low-density amorphous structure of InGaZnO₄ at 5.24 grams per cubic centimetre, O atom (bonded to 2 In and 2 Zn; 2.71 Å from the defect) at an O vacancy (charge 0; the missing O was bonded to 1 In, 1 Ga and 1 Zn; nearest metals Ga at 1.5 Å, Zn at 1.7 Å, In at 2.3 Å, Zn at 3.0 Å and Zn at 3.2 Å) by LAK on r2SCAN geometries (remark: such values missed their lab check; a learned potential made the glass; the structure isn't a minimum in HSE06) → quadrupole coupling C_Q of ¹⁷O -1.95 MHz
non-crystalline In-Ga oxide of metal composition In:Ga = 3:1, O atom (bonded to 2 In and 2 Ga at 2.04 to 2.22 Å), defect-free, quenched sample 1 by r2SCAN with semicore states (remark: such values missed their lab check; a learned potential made the glass) → quadrupole coupling C_Q of ¹⁷O 1.44 MHz
amorphous In-Ga-Zn oxide (In:Ga:Zn = 4:1:1), O atom (bonded to 2 In and 2 Zn; 1.69 Å from the defect) at interstitial H (charge -1; as a hydroxyl; nearest metals In at 2.3 Å, Zn at 2.4 Å, In at 2.5 Å, Zn at 2.5 Å and In at 2.7 Å) by LAK on r2SCAN geometries (remark: such values missed their lab check; a learned potential made the glass; it may ionize in a larger cell; metals trap two of the electrons, and in HSE06 such forms are almost never as stable as charge +1) → quadrupole coupling C_Q of ¹⁷O -2.14 MHz
amorphous In-Ga-Zn oxide (In:Ga:Zn = 5:1:6), O atom (bonded to 2 In and 1 Zn at 1.91 to 2.12 Å), defect-free, quenched sample 1 by LAK on r2SCAN geometries (remark: such values missed their lab check; a learned potential made the glass) → quadrupole coupling C_Q of ¹⁷O 1.91 MHz
amorphous In-Ga-Zn oxide (In:Ga:Zn = 2:1:1), O atom (bonded to 3 In and 1 Ga at 1.92 to 2.27 Å), defect-free, quenched sample 5 by r2SCAN with semicore states (remark: such values missed their lab check; a learned potential made the glass) → quadrupole coupling C_Q of ¹⁷O 3.68 MHz
a-In–Ga–Zn–O with cation ratio In:Ga:Zn = 3:1:2, O atom (bonded to 3 In and 1 Ga at 1.93 to 2.58 Å), defect-free, quenched sample 6 by DFT (r2SCAN) (remark: such values missed their lab check; a learned potential made the glass; the sign means little, as η is near 1) → quadrupole coupling C_Q of ¹⁷O -2.64 MHz, field-gradient asymmetry η 0.96
a-In–Ga–Zn–O with cation ratio In:Ga:Zn = 1:3:2, O atom (bonded to 2 Ga at 1.80 to 1.82 Å), defect-free, quenched sample 7 by r2SCAN with semicore states (remark: such values missed their lab check; a learned potential made the glass) → quadrupole coupling C_Q of ¹⁷O 5.95 MHz
non-crystalline In-Zn oxide of metal composition In:Zn = 1:3, O atom (bonded to 4 Zn; 3.48 Å from the defect) at interstitial H (charge +1; as a hydroxyl; nearest metals Zn at 2.4 Å, Zn at 2.4 Å, Zn at 2.5 Å, Zn at 2.9 Å and Zn at 2.9 Å) by HSE06 on r2SCAN geometries (remark: such values missed their lab check; a learned potential made the glass) → quadrupole coupling C_Q of ¹⁷O -1.14 MHz
amorphous Ga2O3, O atom (bonded to 3 Ga; 2.62 Å from the defect) at an O vacancy holding one H (charge +1; as H on metal; the missing O was bonded to 3 Ga; nearest metals Ga at 1.8 Å, Ga at 1.8 Å, Ga at 2.6 Å, Ga at 3.1 Å and Ga at 3.4 Å) by HSE06 on r2SCAN geometries (remark: such values missed their lab check; a learned potential made the glass) → quadrupole coupling C_Q of ¹⁷O 6.77 MHz
non-crystalline In-Ga oxide of metal composition In:Ga = 1:1, O atom (bonded to 1 In and 2 Ga; 2.75 Å from the defect) at interstitial H (charge -1; as H on metal; nearest metals Ga at 1.7 Å, Ga at 2.2 Å, In at 2.3 Å, In at 2.9 Å and Ga at 3.1 Å) by LAK on r2SCAN geometries (remark: such values missed their lab check; a learned potential made the glass; usually not the lowest form at this charge; includes a lasting rearrangement of the glass) → quadrupole coupling C_Q of ¹⁷O 5.15 MHz
a-In–Ga–Zn–O with cation ratio In:Ga:Zn = 2:2:1, O atom (bonded to 1 Ga and 3 Zn; 2.32 Å from the defect) at interstitial H (charge -1; as a hydroxyl; nearest metals Zn at 2.2 Å, In at 2.5 Å, In at 2.6 Å, Ga at 2.7 Å and Zn at 2.7 Å) by HSE06 on r2SCAN geometries (remark: such values missed their lab check; a learned potential made the glass; metals trap two of the electrons, and in HSE06 such forms are almost never as stable as charge +1; includes a lasting rearrangement of the glass) → quadrupole coupling C_Q of ¹⁷O -2.08 MHz
a-In–Ga–Zn–O with cation ratio In:Ga:Zn = 1:1:2, O atom (bonded to 1 Ga and 2 Zn; to 1 Ga and 3 Zn without the defect; 3.53 Å from the defect) at interstitial H (charge +1; as a hydroxyl; nearest metals Zn at 2.3 Å, Zn at 2.6 Å, Zn at 2.6 Å, In at 2.7 Å and In at 2.8 Å) by LAK on r2SCAN geometries (remark: such values missed their lab check; a learned potential made the glass) → quadrupole coupling C_Q of ¹⁷O -5.32 MHz
amorphous In-Ga-Zn oxide (In:Ga:Zn = 4:2:3), O atom (bonded to 3 In and 1 Zn at 1.97 to 2.20 Å), defect-free, quenched sample 1 by r2SCAN with semicore states (remark: such values missed their lab check; a learned potential made the glass) → quadrupole coupling C_Q of ¹⁷O -1.66 MHz
a-In–Ga–Zn–O with cation ratio In:Ga:Zn = 10:1:1, O atom (bonded to 4 In at 2.10 to 2.41 Å), defect-free, quenched sample 1 by LAK on r2SCAN geometries (remark: such values missed their lab check; a learned potential made the glass) → quadrupole coupling C_Q of ¹⁷O 2.28 MHz
amorphous In₂O₃, O atom (bonded to 3 In; 2.25 Å from the defect) at interstitial H (charge -1; as a hydroxyl; nearest metals In at 2.7 Å, In at 2.8 Å, In at 2.9 Å, In at 3.0 Å and In at 3.1 Å) by LAK on r2SCAN geometries (remark: such values missed their lab check; a learned potential made the glass; it may ionize in a larger cell; metals trap two of the electrons, and in HSE06 such forms are almost never as stable as charge +1) → quadrupole coupling C_Q of ¹⁷O -4.53 MHz
non-crystalline Ga-Zn oxide of metal composition Ga:Zn = 5:1, O atom (bonded to 3 Ga; to 4 Ga without the defect; 2.36 Å from the defect) at an O vacancy holding one H (charge -1; as H on metal; the missing O was bonded to 3 Ga; nearest metals Ga at 1.3 Å, Ga at 2.0 Å, Ga at 2.4 Å, Ga at 3.0 Å and Ga at 3.5 Å) by LAK on r2SCAN geometries (remark: such values missed their lab check; a learned potential made the glass; metals trap two of the electrons, and in HSE06 such forms are almost never as stable as charge +1) → quadrupole coupling C_Q of ¹⁷O 4.45 MHz
amorphous Ga-Zn oxide (Ga:Zn = 1:2), O atom (bonded to 2 Ga and 1 Zn; 2.84 Å from the defect) at an O vacancy holding one H (charge -1; as H on metal; the missing O was bonded to 2 Ga and 2 Zn; nearest metals Ga at 1.8 Å, Zn at 2.6 Å, Zn at 2.8 Å, Zn at 3.3 Å and Zn at 3.4 Å) by LAK on r2SCAN geometries (remark: such values missed their lab check; a learned potential made the glass; metals trap two of the electrons, and in HSE06 such forms are almost never as stable as charge +1; includes a lasting rearrangement of the glass) → quadrupole coupling C_Q of ¹⁷O 4.65 MHz
non-crystalline Ga-Zn oxide of metal composition Ga:Zn = 2:1, O atom (bonded to 1 Ga and 3 Zn at 1.80 to 2.11 Å), defect-free, quenched sample 2 by HSE06 on r2SCAN geometries (remark: such values missed their lab check; a learned potential made the glass) → quadrupole coupling C_Q of ¹⁷O -5.21 MHz
a-In–Ga–Zn–O with cation ratio In:Ga:Zn = 1:2:1, O atom (bonded to 2 In and 1 Ga; to 3 In and 1 Ga without the defect; 2.20 Å from the defect) at an O vacancy (charge +2; the missing O was bonded to 3 In; nearest metals In at 2.3 Å, In at 2.5 Å, In at 2.7 Å, Ga at 3.3 Å and Ga at 3.9 Å) by LAK on r2SCAN geometries (remark: such values missed their lab check; a learned potential made the glass) → quadrupole coupling C_Q of ¹⁷O 5.26 MHz
amorphous In-Zn oxide (In:Zn = 2:1), O atom (bonded to 2 In and 2 Zn; 3.94 Å from the defect) at interstitial H (charge +1; as a hydroxyl; nearest metals Zn at 2.4 Å, Zn at 2.5 Å, In at 2.6 Å, In at 2.7 Å and In at 2.9 Å) by LAK on r2SCAN geometries (remark: such values missed their lab check; a learned potential made the glass) → quadrupole coupling C_Q of ¹⁷O -0.71 MHz
non-crystalline In-Zn oxide of metal composition In:Zn = 1:1, O atom (bonded to 3 In; 3.65 Å from the defect) at an O vacancy (charge +2; the missing O was bonded to 4 In; nearest metals In at 2.1 Å, In at 2.3 Å, In at 2.6 Å, In at 2.7 Å and Zn at 3.0 Å) by LAK on r2SCAN geometries (remark: such values missed their lab check; a learned potential made the glass; includes a lasting rearrangement of the glass) → quadrupole coupling C_Q of ¹⁷O 5.45 MHz
a-In–Ga–Zn–O with cation ratio In:Ga:Zn = 2:1:3, O atom (bonded to 3 In and 1 Zn at 2.09 to 2.39 Å), defect-free, quenched sample 2 by r2SCAN with semicore states (remark: such values missed their lab check; a learned potential made the glass) → quadrupole coupling C_Q of ¹⁷O -3.46 MHz